Calculated properties

formula	case	functional	remark	theoretical tensile strength (peak normal stress) [GPa]
Σ3 (22-1)/(001)[1-10] asymmetric tilt grain boundary in fcc Cu	pulled along its normal at 0 K with the lateral lattice held, 42-site bicrystal 2.5 Å across at its narrowest with boundaries 13 Å apart, 450 eV cutoff	r2SCAN	not checked against measurements; usually a few % past an instability	21.4